First-principles data

Within HSE06, monoclinic BeZn4Se4Te in Cm, monoclinic is found to have a theoretical Eg (direct) of 2.284 eV.